Computed values

Nb5Ru (P4/mmm), +0.8% uniaxial strain along [100]
functional: DFT-PBEsol
remark: without LO-TO splitting
highest optical phonon frequency at Γ: 250 cm⁻¹